Computed values

Formula & Space group & Functional & Result \\
\hline
rhombohedral Li$_4$Sc$_3$NpSe$_8$ (lithium scandium neptunium selenide) & R$\bar{3}$m, No. 166 & r2SCAN meta-GGA & electron density of states mass 1.1 m_e; effective density of conduction states at 300 K 2.9e+19 per cm³; distance to the next conduction band of its spin 0.00 eV; hole mass 0.99 m_e; hole density of states mass 2.8 m_e; effective density of valence states at 300 K 1.2e+20 per cm³ \\
orthorhombic Li$_3$RhH$_6$ (lithium rhodium hydride) & Pnma, No. 62 & r2SCAN meta-GGA & electron density of states mass 0.82 m_e; effective density of conduction states at 300 K 1.9e+19 per cm³; distance to the next conduction band 0.07 eV; hole mass 1.1 m_e; hole density of states mass 1.9 m_e; effective density of valence states at 300 K 6.5e+19 per cm³ \\
tetragonal Ac2 Hf1 N2 Se2 & I4/mmm, No. 139 & r2SCAN meta-GGA & electron density of states mass 0.92 m_e; effective density of conduction states at 300 K 2.2e+19 per cm³; distance to the next conduction band 0.00 eV; hole mass 0.50 m_e; hole density of states mass 0.97 m_e; effective density of valence states at 300 K 2.4e+19 per cm³ \\
monoclinic RbBeSnCl$_5$ (rubidium beryllium tin chloride) & C2/c, No. 15 & r2SCAN+rVV10 & electron density of states mass 1.6 m_e; effective density of conduction states at 300 K 5.1e+19 per cm³; distance to the next conduction band 0.16 eV; hole mass 1.2 m_e; hole density of states mass 1.4 m_e; effective density of valence states at 300 K 4e+19 per cm³ \\
monoclinic C$_8$H$_{20}$ClCrNO$_3$ & C2, No. 5 & r2SCAN+rVV10 & electron density of states mass 16 m_e; effective density of conduction states at 300 K 1.7e+21 per cm³; distance to the next conduction band 0.00 eV; hole density of states mass 27 m_e; effective density of valence states at 300 K 3.5e+21 per cm³; distance to the next valence band 0.00 eV \\
monoclinic MgCl$_2$·2H$_2$O & C2/m, No. 12 & r2SCAN+rVV10 & electron density of states mass 0.41 m_e; effective density of conduction states at 300 K 6.7e+18 per cm³; distance to the next conduction band 1.81 eV; hole mass 1.9 m_e; hole density of states mass 3.0 m_e; effective density of valence states at 300 K 1.3e+20 per cm³ \\
orthorhombic Ca5 Ge2 Te2 & Cmce, No. 64 & r2SCAN+rVV10 & electron density of states mass 6.5 m_e; effective density of conduction states at 300 K 4.1e+20 per cm³; distance to the next conduction band 0.00 eV; hole mass 3.7 m_e; hole density of states mass 9.3 m_e; effective density of valence states at 300 K 7.1e+20 per cm³ \\
trigonal As2 K2 O8 Zr1 & P$\bar{3}$, No. 147 & r2SCAN meta-GGA & electron density of states mass 6.8 m_e; effective density of conduction states at 300 K 4.4e+20 per cm³; distance to the next conduction band 0.44 eV; hole mass 12 m_e; hole density of states mass 23 m_e; effective density of valence states at 300 K 2.8e+21 per cm³ \\
monoclinic Br2 Hg1 O2 Pb2 & C2/m, No. 12 & r2SCAN+rVV10 & electron density of states mass 0.86 m_e; effective density of conduction states at 300 K 2e+19 per cm³; distance to the next conduction band 0.71 eV; hole mass 0.99 m_e; hole density of states mass 0.96 m_e; effective density of valence states at 300 K 2.3e+19 per cm³ \\
orthorhombic F11 Fe6 O1 & Amm2, No. 38 & r2SCAN+U & electron density of states mass 16 m_e; effective density of conduction states at 300 K 1.6e+21 per cm³; distance to the next conduction band of its spin 0.04 eV; distance to the conduction bottom of the other spin 2.05 eV; hole mass 20 m_e; hole density of states mass 11 m_e \\
Ba3Bi2(PO4)4 & C2/c & r2SCAN meta-GGA & electron density of states mass 7.0 m_e; effective density of conduction states at 300 K 4.6e+20 per cm³; distance to the next conduction band 0.01 eV; hole mass 26 m_e; hole density of states mass 18 m_e; effective density of valence states at 300 K 1.8e+21 per cm³ \\
trigonal TlCr$_3$O$_8$ (thallium chromium oxide) & P$\bar{3}$, No. 147 & r2SCAN+U & electron density of states mass 5.9 m_e; effective density of conduction states at 300 K 3.6e+20 per cm³; distance to the next conduction band of its spin 0.00 eV; distance to the conduction bottom of the other spin 0.03 eV; hole mass 3.8 m_e; hole density of states mass 5.7 m_e \\
NaSrRuO4 & I4mm & r2SCAN meta-GGA & electron density of states mass 1.1 m_e; effective density of conduction states at 300 K 3e+19 per cm³; distance to the next conduction band of its spin 0.61 eV; hole mass 2.6 m_e; hole density of states mass 4.3 m_e; effective density of valence states at 300 K 2.2e+20 per cm³ \\
monoclinic ULi$_3$S$_4$ & P2/c & r2SCAN meta-GGA & electron density of states mass 15 m_e; effective density of conduction states at 300 K 1.5e+21 per cm³; distance to the next conduction band of its spin 0.00 eV; hole density of states mass 26 m_e; effective density of valence states at 300 K 3.4e+21 per cm³; distance to the next valence band of its spin 0.00 eV \\
Ba6BiSb2As & P21/c & r2SCAN+rVV10 & electron density of states mass 0.25 m_e; effective density of conduction states at 300 K 3.2e+18 per cm³; distance to the next conduction band 0.49 eV; hole mass 3.4 m_e; hole density of states mass 5.7 m_e; effective density of valence states at 300 K 3.4e+20 per cm³ \\
monoclinic C$_9$H$_{16}$N$_2$O$_4$S & P2$_1$, No. 4 & r2SCAN+rVV10 & electron density of states mass 7.0 m_e; effective density of conduction states at 300 K 4.6e+20 per cm³; distance to the next conduction band 0.00 eV; hole mass 9.0 m_e; hole density of states mass 12 m_e; effective density of valence states at 300 K 1e+21 per cm³ \\